Calculated properties

amorphous indium gallium zinc oxide with an atomic ratio of In:Ga:Zn = 2:2:1, O atom (of a hydroxyl; neighbours Zn at 2.02 Å (which has 4 O), Ga at 2.03 Å (5 O), In at 2.30 Å (6 O); H at 0.971 Å; 0.97 Å from the defect) at interstitial H (charge +1; as a hydroxyl; nearest metals Ga at 2.4 Å, In at 2.5 Å, Ga at 2.5 Å, Zn at 2.6 Å and Ga at 2.9 Å) / r2SCAN meta-GGA (remark: not checked against measurements; a learned potential made the glass; without the cell's charged background, about 0.2 eV higher per unit of positive charge; with the core hole its sign may differ) / initial-state O 1s core-level binding energy shift relative to the O average in the defect-free film 1.18 eV / change in the atom's initial-state O 1s binding energy on introducing the defect 0.92 eV
amorphous In-Ga oxide (In:Ga = 3:1), O atom (bonded to 4 In; 3.48 Å from the defect) at interstitial H (charge -1; as H on metal; nearest metals In at 1.8 Å, In at 2.0 Å, Ga at 3.3 Å, Ga at 3.4 Å and Ga at 3.5 Å) / r2SCAN meta-GGA (remark: not checked against measurements; a learned potential made the glass; usually not the lowest form at this charge; includes a lasting rearrangement of the glass; without the cell's charged background, about 0.2 eV higher per unit of positive charge; with the core hole its sign may differ) / initial-state O 1s core-level binding energy shift relative to the O average in the defect-free film -0.24 eV / change in the atom's initial-state O 1s binding energy on introducing the defect -0.01 eV
amorphous indium gallium zinc oxide with an atomic ratio of In:Ga:Zn = 5:1:3, O atom (bonded to 3 In and 1 Zn; 3.13 Å from the defect) at an O vacancy holding two H (charge 0; as two H on metals; the missing O was bonded to 3 In and 1 Zn; nearest metals In at 1.9 Å, In at 2.5 Å, In at 2.5 Å, Zn at 2.6 Å and In at 3.6 Å) / r2SCAN meta-GGA (remark: not checked against measurements; a learned potential made the glass; with the core hole its sign may differ) / initial-state O 1s core-level binding energy shift relative to the O average in the defect-free film 0.33 eV / change in the atom's initial-state O 1s binding energy on introducing the defect 0.08 eV
amorphous InGaZnO4, O atom (bonded to 2 In, 1 Ga and 1 Zn; 3.96 Å from the defect) at interstitial H (charge -1; as H on metal; nearest metals In at 1.9 Å, In at 1.9 Å, Ga at 2.8 Å, Ga at 2.8 Å and Zn at 3.2 Å) / r2SCAN meta-GGA (remark: not checked against measurements; a learned potential made the glass; usually not the lowest form at this charge; includes a lasting rearrangement of the glass; without the cell's charged background, about 0.2 eV higher per unit of positive charge; with the core hole its sign may differ) / initial-state O 1s core-level binding energy shift relative to the O average in the defect-free film 0.02 eV / change in the atom's initial-state O 1s binding energy on introducing the defect -0.19 eV
amorphous indium gallium zinc oxide with an atomic ratio of In:Ga:Zn = 4:1:1, O atom (bonded to 3 In; to 4 In without the defect; 2.37 Å from the defect) at an O vacancy holding two H (charge +2; as one H on metal and a hydroxyl; the missing O was bonded to 4 In; nearest metals In at 2.1 Å, In at 2.2 Å, In at 2.3 Å, In at 2.7 Å and In at 3.6 Å) / r2SCAN meta-GGA (remark: not checked against measurements; a learned potential made the glass; includes a lasting rearrangement of the glass; without the cell's charged background, about 0.2 eV higher per unit of positive charge; with the core hole its sign may differ) / initial-state O 1s core-level binding energy shift relative to the O average in the defect-free film 0.07 eV / change in the atom's initial-state O 1s binding energy on introducing the defect -0.34 eV
amorphous indium gallium zinc oxide with an atomic ratio of In:Ga:Zn = 1:1:4, O atom (bonded to 2 In and 2 Zn; 2.39 Å from the defect) at an O vacancy holding one H (charge -1; as H on metal; the missing O was bonded to 1 In and 3 Zn; nearest metals Ga at 1.5 Å, In at 1.8 Å, Zn at 2.5 Å, Zn at 2.6 Å and Zn at 3.3 Å) / r2SCAN meta-GGA (remark: not checked against measurements; a learned potential made the glass; metals trap two of the electrons, and in HSE06 such forms are almost never as stable as charge +1; without the cell's charged background, about 0.2 eV higher per unit of positive charge; with the core hole its sign may differ) / initial-state O 1s core-level binding energy shift relative to the O average in the defect-free film -0.53 eV / change in the atom's initial-state O 1s binding energy on introducing the defect -0.31 eV
a-InZnO (In:Zn = 1:3), O atom (bonded to 1 In and 2 Zn; to 3 In and 1 Zn without the defect; 1.33 Å from the defect) at interstitial H (charge -1; as a hydroxyl; nearest metals Zn at 2.2 Å, In at 2.4 Å, Zn at 2.5 Å, In at 2.6 Å and Zn at 2.6 Å) / r2SCAN meta-GGA (remark: not checked against measurements; a learned potential made the glass; it may ionize in a larger cell; metals trap two of the electrons, and in HSE06 such forms are almost never as stable as charge +1; includes a lasting rearrangement of the glass; without the cell's charged background, about 0.2 eV higher per unit of positive charge; with the core hole its sign may differ) / initial-state O 1s core-level binding energy shift relative to the O average in the defect-free film -0.47 eV / change in the atom's initial-state O 1s binding energy on introducing the defect -0.43 eV
amorphous indium gallium zinc oxide with an atomic ratio of In:Ga:Zn = 3:1:1, O atom (bonded to 2 In and 2 Zn; to 2 In and 1 Zn without the defect; 2.79 Å from the defect) at interstitial H (charge -1; as H on metal; nearest metals Zn at 1.7 Å, In at 1.9 Å, Zn at 2.3 Å, In at 2.7 Å and In at 3.3 Å) / r2SCAN meta-GGA (remark: not checked against measurements; a learned potential made the glass; usually not the lowest form at this charge; includes a lasting rearrangement of the glass; without the cell's charged background, about 0.2 eV higher per unit of positive charge; with the core hole its sign may differ) / initial-state O 1s core-level binding energy shift relative to the O average in the defect-free film -0.68 eV / change in the atom's initial-state O 1s binding energy on introducing the defect -0.26 eV
amorphous indium gallium zinc oxide with an atomic ratio of In:Ga:Zn = 5:1:6, O atom (bonded to 2 In and 1 Ga; 2.47 Å from the defect) at an O vacancy holding one H (charge -1; as H on metal; the missing O was bonded to 3 In; nearest metals In at 1.9 Å, In at 2.2 Å, In at 2.4 Å, In at 2.5 Å and Ga at 3.6 Å) / r2SCAN meta-GGA (remark: not checked against measurements; a learned potential made the glass; it may ionize in a larger cell; metals trap two of the electrons, and in HSE06 such forms are almost never as stable as charge +1; includes a lasting rearrangement of the glass; without the cell's charged background, about 0.2 eV higher per unit of positive charge; with the core hole its sign may differ) / initial-state O 1s core-level binding energy shift relative to the O average in the defect-free film -0.18 eV / change in the atom's initial-state O 1s binding energy on introducing the defect 0.08 eV
amorphous In-Ga-Zn oxide (In:Ga:Zn = 4:2:3), O atom (bonded to 3 In and 1 Zn; 3.04 Å from the defect) at interstitial H (charge +1; as a hydroxyl; nearest metals Zn at 2.5 Å, In at 2.6 Å, In at 2.9 Å, In at 3.1 Å and Ga at 3.2 Å) / r2SCAN meta-GGA (remark: not checked against measurements; a learned potential made the glass; without the cell's charged background, about 0.2 eV higher per unit of positive charge; with the core hole its sign may differ) / initial-state O 1s core-level binding energy shift relative to the O average in the defect-free film 0.76 eV / change in the atom's initial-state O 1s binding energy on introducing the defect 0.43 eV
amorphous Ga2O3, O atom (bonded to 3 Ga; 3.54 Å from the defect) at an O vacancy (charge 0; the missing O was bonded to 3 Ga; nearest metals Ga at 1.4 Å, Ga at 1.6 Å, Ga at 2.1 Å, Ga at 3.0 Å and Ga at 3.4 Å) / r2SCAN meta-GGA (remark: not checked against measurements; a learned potential made the glass; with the core hole its sign may differ) / initial-state O 1s core-level binding energy shift relative to the O average in the defect-free film -0.31 eV / change in the atom's initial-state O 1s binding energy on introducing the defect -0.24 eV
a-InZnO (In:Zn = 1:1), O atom (bonded to 4 In; 2.92 Å from the defect) at interstitial H (charge -1; as H on metal; nearest metals Zn at 1.7 Å, In at 1.8 Å, Zn at 2.5 Å, In at 2.8 Å and Zn at 3.3 Å) / r2SCAN meta-GGA (remark: not checked against measurements; a learned potential made the glass; usually not the lowest form at this charge; without the cell's charged background, about 0.2 eV higher per unit of positive charge; with the core hole its sign may differ) / initial-state O 1s core-level binding energy shift relative to the O average in the defect-free film -0.32 eV / change in the atom's initial-state O 1s binding energy on introducing the defect -0.07 eV